Calculated properties

distorted form of the adsorbate-free c-TaN(100) surface, surface Ta atom (bonded to 5 N, and to F of the adsorbate; 0.5 Å below the adsorbate-free surface's top heavy atom; one of 3 alike) beside reacted hexafluorobutadiene (split into C4F2 (on N and Ta) and 4 × F (on Ta)), 0.65 nm⁻² coverage; r2SCAN on r2SCAN+rVV10 geometries (remark: the thin slab distorts; the surface is metastable, as it has a lower form; other products may be lower); Q_Bader of Ta (ground state) 2.18 e; Bader atomic charge q(Ta) in the core-hole final state, hole charge counted 1.69 e; difference between the highest and lowest initial-state Ta 4f7/2 shifts of like atoms 0.18 eV